Sr3Ga3Si2SbO14 [P321, trigonal], cadmium substitutional on gallium (CdGa), 16.7% Cd | r²SCAN | total spin magnetic moment of the cell: 1 Bohr magnetons | maximum local spin moment: 0.221 Bohr magnetons
Ga7Te10 [R32], Ag substituting for Te (site 2 of 5), 1 in 20 | HSE (remark: doubtful) | substitutional energy: 1.9 eV
NbPt2 [Immm], Au substituting for Pt, 1 in 18 | r2SCAN+rVV10 | DOS within ~0.4 eV of EF: 0.519 states/eV per atom
CaFeGe2O6 [C2/c], (001) surface, 7.8 Å film | r²SCAN | maximum local spin moment: 3.520 Bohr magnetons
K2TeBr4 [I4/mmm, tetragonal] | HSE | elastic stiffness constant C44: 2.80 GPa | polycrystalline Poisson's ratio ν (Hill average): 0.285 | vL (polycrystal): 2.181 km/s | speed of sound (shear waves, polycrystal): 1.195 km/s | θD from the mean sound velocity: 118.3 K
CaLa3Pt2(110) [Pmc21, orthorhombic], 8.6 Å film | SG4 | DOS within ~0.2 eV of EF: 1.030 states/eV per atom
Ru3Ni [P-6m2, hexagonal] | optB86b-vdW | DOS within ~0.2 eV of EF: 0.973 states/eV per atom | Fermi velocity averaged over the Fermi surface: 4.029 10⁵ m/s
Hf2TaRu(110) [P4/mmm, tetragonal], 6.8 Å film | r²SCAN | DOS within ~0.2 eV of EF: 0.943 states/eV per atom
ordered Zr0.5Ti0.5PtPd2 [P4/mmm, tetragonal] | r2SCAN+SOC (remark: doubtful: the average over energy may be far from the value at the Fermi level itself, and can even change the other way) | DOS within ~0.4 eV of EF: 0.495 states/eV per atom
LaRhSiN(100) [P4/nmm, tetragonal], 5.9 Å film | r2SCAN+SOC | DOS within ~0.2 eV of EF: 0.594 states/eV per atom
SrPdAgAs2 [P4/nmm, tetragonal] | PET-OMat-S (machine-learned potential) | lowest q = 0 optical phonon frequency ν_opt (minus sign if imaginary): 50.08 cm-1
Cs2RbScF6(110) [Fm-3m, cubic], 6.6 Å film | LDA | ionization potential: 6.8 eV